Task: estimate the B3LYP-D4/C-PCM result for the fifth intermediate in the aqueous cleavage of the Si-N bond of Si(CH3)(NH2)2-NHSiH3 (a cluster model of SiCN) by HF (3 further explicit waters, etchant at 1 mol/L, associative path; at this point: adduct).
Answer: Si(central)–N(leaving) bond length 1.987 Å

Task: estimate the B3LYP-D4/C-PCM result for the third intermediate in the aqueous cleavage of the Si-N bond of Si(NH2)3-NH2 (a cluster model of silicon nitride) by water (helped by H3PO4) (3 further explicit waters, etchant at 1 mol/L, associative path; at this point: adduct).
Answer: Si(central)–N(leaving) bond length 1.977 Å, silicon–oxygen distance in the new bond 1.677 Å and angle between the newly formed bond and the leaving-group bond 91 °

Task: estimate the B3LYP-D4/C-PCM result for the intermediate in the aqueous cleavage of the Si-N bond of Si(NHSiH3)3-NH2 (a cluster model of silicon nitride) by two HF (3 further explicit waters, etchant at 1 mol/L, its parts already together, associative path; at this point: adduct).
Answer: Si(central)–N(leaving) bond length 1.991 Å, silicon–fluorine distance in the new bond 1.745 Å and angle between the newly formed bond and the leaving-group bond 180 °

Q: What does B3LYP-D4/C-PCM give for the second transition state in the aqueous cleavage of the Si-N bond of Si(NH2)(OH)2-NHSiH3 (a cluster model of silicon nitride) by acid hydrolysis with H3O⁺ (3 further explicit waters, etchant at 1 mol/L, associative path; at this point: H transfer)?
A: The Si(central)–N(leaving) bond length is 1.724 Å and the imaginary frequency magnitude is 469 cm-1.

Q: What does B3LYP-D4/C-PCM give for the sixth transition state in the aqueous cleavage of the Si-N bond of Si(NH2)3-NHSi(CH3)3 (a cluster model of SiCN) by H3PO4 (3 further explicit waters, etchant at 1 mol/L, associative path; at this point: Si-O forms)?
A: The Si(central)–N(leaving) bond length is 1.699 Å, the imaginary frequency magnitude is 101 cm-1, the silicon–oxygen separation along the forming bond is 2.904 Å and the entering group–reaction centre–leaving group angle is 169 °.

Task: estimate the ωB97X-D3(BJ) result for the transition state of the gas-phase ligand exchange Si(CH3)3(N(CH3)2) + BH3 → SiH(CH3)3 + BH2N(CH3)2 (singlet path).
Answer: breaking silicon–nitrogen bond distance 2.45 Å, Mayer bond order (MBO) of the Si–N bond being broken 0.21, breaking boron–hydrogen bond distance 1.35 Å, Mayer bond order (MBO) of the B–H bond being broken 0.42, interatomic distance R(Si-H) of the incipient bond 1.59 Å and MBO of the forming Si–H bond 0.51

Q: What does B3LYP-D4/C-PCM give for the second transition state in the aqueous cleavage of the Si-N bond of Si(NH2)(OH)2-NHSiH3 (a cluster model of silicon nitride) by HF2⁻ (3 further explicit waters, etchant at 1 mol/L, associative path; at this point: H transfer)?
A: The Si(central)–N(leaving) bond length is 1.898 Å and the imaginary frequency magnitude is 835 cm-1.

Q: What does B3LYP-D4/C-PCM give for the third transition state in the aqueous cleavage of the Si-N bond of Si(OH)3-NHSiH3 (a cluster model of silicon nitride) by water (helped by H2PO4⁻) (3 further explicit waters, etchant at 1 mol/L, associative path; at this point: Si-N breaks)?
A: The Si(central)–N(leaving) bond length is 2.442 Å and the imaginary frequency magnitude is 188 cm-1.

Q: What does B3LYP-D4/C-PCM give for the fourth transition state in the aqueous cleavage of the Si-N bond of Si(NH2)3-NHSiH3 (a cluster model of silicon nitride) by HF with H3PO4 (3 further explicit waters, etchant at 1 mol/L, its parts already together, associative path; at this point: H transfer)?
A: The Si(central)–N(leaving) bond length is 1.775 Å and the imaginary frequency magnitude is 477 cm-1.

Task: estimate the B3LYP-D4/C-PCM result for the second transition state in the aqueous cleavage of the Si-N bond of Si(OH)3-NHSiH3 (a cluster model of silicon nitride) by two HF (3 further explicit waters, etchant at 1 mol/L, its parts already together, associative path; at this point: Si-N breaks).
Answer: Si(central)–N(leaving) bond length 2.641 Å and imaginary frequency magnitude 72 cm-1

Q: What does B3LYP-D4/C-PCM give for the third intermediate in the aqueous cleavage of the Si-N bond of Si(NH2)(OH)2-NHSiH3 (a cluster model of silicon nitride) by OH⁻ (3 further explicit waters, etchant at 1 mol/L, associative path; at this point: adduct)?
A: The Si(central)–N(leaving) bond length is 1.748 Å.

Q: What does ωB97X-D3(BJ) give for the gas-phase reaction MoF6 + cyclo[NHSiH2NHSiH2] → Mo(NHSiH2NHSiH2F)F5 (second reactant: a molecular model of a silazane ring of two Si; surface modeled: silicon nitride) (remark: a structure keeps a stray imaginary mode)?
A: The r(Si-N) for the reacting bond of reactant 2 is 1.73 Å, the Mayer bond index for the Si-N bond that reacts in the second reactant is 1.05 and the Hirshfeld atomic charge of Si at the reaction center in reactant 2 is 0.42 e.

Task: estimate the B3LYP-D4/C-PCM result for the second saddle point along the path for aqueous-phase Si–N cleavage by HF2⁻ in a Si(NH2)F2–NHSiH3 cluster representing silicon nitride (3 further explicit waters, etchant at 1 mol/L, associative path; at this point: 2 H transfers).
Answer: Si(central)–N(leaving) bond length 1.813 Å and imaginary frequency magnitude 1002 cm-1

Task: estimate the B3LYP-D4/C-PCM result for the second intermediate in the aqueous cleavage of the Si-N bond of Si(OH)3-N(SiH3)2 (a cluster model of silicon nitride) by F⁻ with NH4⁺ (3 further explicit waters, etchant at 1 mol/L, its parts already together, associative path; at this point: adduct).
Answer: Si(central)–N(leaving) bond length 2.021 Å, silicon–fluorine distance in the new bond 1.704 Å and angle between the newly formed bond and the leaving-group bond 178 °

Task: estimate the B3LYP-D4/C-PCM result for the third intermediate in the aqueous cleavage of the Si-N bond of Si(NHSiH3)2F-NHSiH3 (a cluster model of silicon nitride) by H3PO4 (3 further explicit waters, etchant at 1 mol/L, associative path; at this point: adduct).
Answer: Si(central)–N(leaving) bond length 1.886 Å, silicon–oxygen distance in the new bond 1.809 Å and angle between the newly formed bond and the leaving-group bond 89 °

Q: What does ωB97X-D3(BJ) give for the product complex for the gas-phase protonolysis reaction SiH3N(CH3)2 + HCOOH → SiH3OCHO + HN(CH3)2 (singlet)?
A: The Si-N bond length (bond that breaks during the reaction) is 2.21 Å, the Si-N Mayer bond order (bond broken by the reaction) is 0.36, the H-O bond length (bond that breaks during the reaction) is 4.58 Å, the H-O Mayer bond order (bond broken by the reaction) is 0.00, the Si-O bond distance (bond that forms during the reaction) is 1.76 Å and the Mayer bond order of the new Si–O bond made by the reaction is 0.86.